DFT results

PBEsol gives Ta3VC2 [P3m1] an elastic constant C33 of 490.9 GPa, an elastic constant C44 of 115.3 GPa, a Drude plasma energy (mean over directions) of 2.649 eV, a Drude plasma energy (in the basal plane) of 2.621 eV, a Drude plasma energy (along c) of 2.703 eV and a resistivity times mean free path, ρλ (mean over directions) of 29.96 10⁻¹⁶ Ω m².
PBEsol gives TaWRuC [P-6m2] an elastic constant C33 of 560.3 GPa, an elastic constant C44 of 102.3 GPa, a Poisson's ratio (Hill average) of 0.307, a longitudinal speed of sound in a polycrystal of 5.655 km/s, a transverse speed of sound in a polycrystal of 2.985 km/s and an elastic Debye temperature of 421.4 K.
BLYP predicts that delafossite CuGaO2 [R-3m] has an elastic constant C33 of 387.4 GPa, an elastic constant C44 of 29.56 GPa, a Poisson's ratio (Hill average) of 0.322, a longitudinal speed of sound in a polycrystal of 5.971 km/s, a transverse speed of sound in a polycrystal of 3.057 km/s and an elastic Debye temperature of 445.2 K.
PBEsol predicts that HfSiC2 [P3m1] has an elastic constant C33 of 238.8 GPa, an elastic constant C44 of 43.89 GPa, a Poisson's ratio (Hill average) of 0.340, a longitudinal speed of sound in a polycrystal of 5.885 km/s, a transverse speed of sound in a polycrystal of 2.895 km/s and an elastic Debye temperature of 411.2 K.
PBEsol gives NaSnP [P63mc] an elastic constant C33 of 44.19 GPa, an elastic constant C44 of 13.29 GPa, a Poisson's ratio (Hill average) of 0.247, a longitudinal speed of sound in a polycrystal of 3.991 km/s, a transverse speed of sound in a polycrystal of 2.315 km/s and an elastic Debye temperature of 261.1 K.
PBEsol predicts that magnesite (magnesium carbonate) has an elastic constant C33 of 149.8 GPa, an elastic constant C44 of 56.04 GPa, a Poisson's ratio (Hill average) of 0.253, a longitudinal speed of sound in a polycrystal of 8.204 km/s, a transverse speed of sound in a polycrystal of 4.719 km/s and an elastic Debye temperature of 742.4 K. Measurements on it find a C33 of 156 GPa (magnesite, 298 K), a C44 of 54.8 GPa (magnesite, 298 K), a Poisson's ratio of 0.247 (magnesite), a longitudinal speed of sound of 8.241 km/s (calcite type, 298 K, Hill average of single-crystal stiffnesses, ultrasonic pulse), a transverse speed of sound of 4.751 km/s (calcite type, 298 K, Hill average from measured single-crystal stiffnesses, ultrasonic pulse) and a Debye temperature of 746.8 K (single crystal, 298 K, from elastic constants, Hill average from single-crystal elastic constants, ultrasonic pulse).
PBEsol gives anatase titanium dioxide an elastic constant C33 of 194.0 GPa, an elastic constant C44 of 47.13 GPa, a Poisson's ratio (Hill average) of 0.362, a longitudinal speed of sound in a polycrystal of 8.300 km/s, a transverse speed of sound in a polycrystal of 3.857 km/s and an elastic Debye temperature of 575.8 K. In the lab, TiO2 (P42/mnm) shows a Poisson's ratio of 0.28 (296 K, purity 99.6%, sample density 4.01 g/cm3). In the lab, TiO2 (phase not stated) shows a Debye temperature of 760 K (calorimetric, low-temperature limit). In the lab, TiO2 (rutile, P42/mnm) shows a longitudinal speed of sound of 9.21 km/s and a transverse speed of sound of 5.15 km/s (polycrystal).
PBEsol predicts that GaAl2P3 [P3m1] has an elastic constant C33 of 168.7 GPa, an elastic constant C44 of 42.16 GPa, a Poisson's ratio (Hill average) of 0.265, a Vickers hardness (empirical estimate) of 7.235 GPa, a longitudinal speed of sound in a polycrystal of 7.134 km/s and a transverse speed of sound in a polycrystal of 4.034 km/s.
PBEsol predicts that 2H delafossite copper indium oxide has an elastic constant C33 of 343.9 GPa, an elastic constant C44 of 17.70 GPa, a Poisson's ratio (Hill average) of 0.375, a longitudinal speed of sound in a polycrystal of 5.377 km/s, a transverse speed of sound in a polycrystal of 2.401 km/s and an elastic Debye temperature of 338.3 K.
PBEsol predicts that KYS2 [R-3m] (external pressure of 6 GPa) has an elastic constant C33 of 108.8 GPa, an elastic constant C44 of 48.09 GPa, a Poisson's ratio (Hill average) of 0.277, a longitudinal speed of sound in a polycrystal of 5.935 km/s, a transverse speed of sound in a polycrystal of 3.298 km/s and an elastic Debye temperature of 387.1 K.
PBEsol predicts that Ti2NbCN2 [P3m1] has an elastic constant C33 of 515.2 GPa, an elastic constant C44 of 223.9 GPa, a Drude plasma energy (mean over directions) of 6.305 eV, a Drude plasma energy (in the basal plane) of 6.326 eV, a Drude plasma energy (along c) of 6.263 eV and a resistivity times mean free path, ρλ (mean over directions) of 8.264 10⁻¹⁶ Ω m².
PBEsol predicts that BaAlGeH [P3m1] (external pressure of 8 GPa) has an elastic constant C33 of 80.44 GPa, an elastic constant C44 of 67.56 GPa, a Poisson's ratio (Hill average) of 0.230, a longitudinal speed of sound in a polycrystal of 5.283 km/s, a transverse speed of sound in a polycrystal of 3.127 km/s and an elastic Debye temperature of 392.4 K.
PBEsol gives B4 magnesium selenide an elastic constant C33 of 68.28 GPa, an elastic constant C44 of 13.75 GPa, a Poisson's ratio (Hill average) of 0.363, a longitudinal speed of sound in a polycrystal of 4.530 km/s, a transverse speed of sound in a polycrystal of 2.103 km/s and an elastic Debye temperature of 237.5 K.
PBEsol predicts that delafossite silver indium oxide (+1.5% isotropic strain within the (0001) plane) has an elastic constant C33 of 300.5 GPa, an elastic constant C44 of 12.24 GPa, an energy relative to the unstrained cell of 3.357 meV/atom, a mean in-plane stress, positive in tension of 2.787 GPa and a Poisson's ratio (Hill average) of 0.376.
PBEsol gives Co2HfSi2 [I4/mmm] an elastic constant C33 of 356.5 GPa, an elastic constant C44 of 120.6 GPa, a Poisson's ratio (Hill average) of 0.266, a longitudinal speed of sound in a polycrystal of 6.309 km/s, a transverse speed of sound in a polycrystal of 3.562 km/s and an elastic Debye temperature of 502.3 K.
r2SCAN gives Nb2WCN2 [P3m1] an elastic constant C33 of 826.3 GPa, an elastic constant C44 of 240.5 GPa, a Drude plasma energy (mean over directions) of 1.685 eV, a Drude plasma energy (in the basal plane) of 1.840 eV, a Drude plasma energy (along c) of 1.323 eV and a resistivity times mean free path, ρλ (mean over directions) of 53.41 10⁻¹⁶ Ω m².
PBEsol predicts that WMoC [I41md] has an elastic constant C33 of 516.5 GPa, an elastic constant C44 of 161.7 GPa, a Drude plasma energy (mean over directions) of 4.839 eV, a Drude plasma energy (in the basal plane) of 4.952 eV, a Drude plasma energy (along c) of 4.604 eV and a resistivity times mean free path, ρλ (mean over directions) of 11.37 10⁻¹⁶ Ω m².
PBEsol predicts that CdAlGaS4 [I-4] has an elastic constant C33 of 56.35 GPa, an elastic constant C44 of 34.08 GPa, a highest zone-centre vibration of the computed cell of 443.1 cm⁻¹, an energy of mixing from CdGa2S4 and CdAl2S4 in the I-4 structure of 0.577 meV/atom, a Poisson's ratio (Hill average) of 0.268 and a longitudinal speed of sound in a polycrystal of 4.452 km/s.
PBEsol gives T2-MgAl2C2 [P-3m1] an elastic constant C33 of 228.2 GPa, an elastic constant C44 of 89.23 GPa, a Poisson's ratio (Hill average) of 0.221, a longitudinal speed of sound in a polycrystal of 9.422 km/s, a transverse speed of sound in a polycrystal of 5.639 km/s and an elastic Debye temperature of 825.8 K.
LDA predicts that Ti2VC3 [I4/mmm] has an elastic constant C33 of 647.4 GPa, an elastic constant C44 of 194.7 GPa, a Poisson's ratio (Hill average) of 0.214, a longitudinal speed of sound in a polycrystal of 10.37 km/s, a transverse speed of sound in a polycrystal of 6.253 km/s and an elastic Debye temperature of 979.6 K.
PBEsol gives ferroelectric lithium niobate [R3c] an elastic constant C33 of 237.1 GPa, an elastic constant C44 of 61.67 GPa, a Poisson's ratio (Hill average) of 0.258, a longitudinal speed of sound in a polycrystal of 6.636 km/s, a transverse speed of sound in a polycrystal of 3.792 km/s and an elastic Debye temperature of 572.8 K. In the lab, it shows a C33 of 245 GPa (single crystal), a C44 of 60.1 GPa (trigonal, single crystal, 293 K, ultrasonic), a Poisson's ratio of 0.25, a longitudinal speed of sound of 6570 m/s, or 6.57 km/s, a transverse speed of sound of 3600 m/s (single crystal, quasi-shear wave, about 5 deg from Z axis in Y-Z plane) and a Debye temperature of 571 K (single crystal, from elastic constants, niobium-rich crystal, from measured elastic constants).
PBEsol gives GeSi3 [P3m1] (-1% uniaxial strain parallel to [0001]) an elastic constant C33 of 207.3 GPa, an elastic constant C44 of 45.99 GPa, an energy relative to the unstrained cell of 1.253 meV/atom, a uniaxial stress, positive in tension of -1.948 GPa, a Poisson's ratio (Hill average) of 0.231 and a longitudinal speed of sound in a polycrystal of 7.283 km/s.
r2SCAN predicts that ScInAlN3 [P3m1] has an elastic constant C33 of 466.9 GPa, an elastic constant C44 of 118.3 GPa, a Poisson's ratio (Hill average) of 0.249, a longitudinal speed of sound in a polycrystal of 8.212 km/s, a transverse speed of sound in a polycrystal of 4.745 km/s and an elastic Debye temperature of 709.4 K.
PBEsol gives NbMoGe4 [P4/mmm] an elastic constant C33 of 351.1 GPa, an elastic constant C44 of 163.7 GPa, a Drude plasma energy (mean over directions) of 3.575 eV, a Drude plasma energy (in the basal plane) of 4.109 eV, a Drude plasma energy (along c) of 2.138 eV and a resistivity times mean free path, ρλ (mean over directions) of 21.32 10⁻¹⁶ Ω m².
PBEsol predicts that Cd2MgS3 [P3m1] has an elastic constant C33 of 94.35 GPa, an elastic constant C44 of 15.39 GPa, a Poisson's ratio (Hill average) of 0.367, a longitudinal speed of sound in a polycrystal of 4.594 km/s, a transverse speed of sound in a polycrystal of 2.108 km/s and an elastic Debye temperature of 245.1 K.
PBEsol predicts that AlBNAs [R3m] (-3% uniaxial strain along [0001]) has an elastic constant C33 of 381.5 GPa, an elastic constant C44 of 73.38 GPa, an energy relative to the unstrained cell of 12.25 meV/atom, a uniaxial stress, positive in tension of -10.69 GPa, a Poisson's ratio (Hill average) of 0.240 and a longitudinal speed of sound in a polycrystal of 8.378 km/s.
PBEsol predicts that YScGaN3 [P3m1] has an elastic constant C33 of 378.7 GPa, an elastic constant C44 of 79.81 GPa, a Poisson's ratio (Hill average) of 0.318, a longitudinal speed of sound in a polycrystal of 7.193 km/s, a transverse speed of sound in a polycrystal of 3.718 km/s and an elastic Debye temperature of 547.7 K.
PBE predicts that K2MgI4 [I4/mmm] has an elastic constant C33 of 24.07 GPa, an elastic constant C44 of 3.54 GPa, a Poisson's ratio (Hill average) of 0.318, a longitudinal speed of sound in a polycrystal of 2.444 km/s, a transverse speed of sound in a polycrystal of 1.263 km/s and an elastic Debye temperature of 119.7 K.
PBEsol gives matlockite-type PbFBr an elastic constant C33 of 46.32 GPa, an elastic constant C44 of 21.11 GPa, a Poisson's ratio (Hill average) of 0.324, a longitudinal speed of sound in a polycrystal of 3.035 km/s, a transverse speed of sound in a polycrystal of 1.549 km/s and an elastic Debye temperature of 185.6 K.
PBEsol predicts that MgZnSe2 [P-4m2] has an elastic constant C33 of 73.71 GPa, an elastic constant C44 of 26.23 GPa, a Poisson's ratio (Hill average) of 0.341, a longitudinal speed of sound in a polycrystal of 4.399 km/s, a transverse speed of sound in a polycrystal of 2.163 km/s and an elastic Debye temperature of 249.8 K.
PBEsol gives Hf2TaC2N [P-3m1] an elastic constant C33 of 515.7 GPa, an elastic constant C44 of 229.8 GPa, a Drude plasma energy (mean over directions) of 5.872 eV, a Drude plasma energy (in the basal plane) of 6.333 eV, a Drude plasma energy (along c) of 4.818 eV and a resistivity times mean free path, ρλ (mean over directions) of 11.57 10⁻¹⁶ Ω m².
r2SCAN predicts that TiWAl6 [P4/mmm] has an elastic constant C33 of 288.2 GPa, an elastic constant C44 of 113.5 GPa, a Poisson's ratio (Hill average) of 0.191, a longitudinal speed of sound in a polycrystal of 7.177 km/s, a transverse speed of sound in a polycrystal of 4.434 km/s and an elastic Debye temperature of 588.4 K.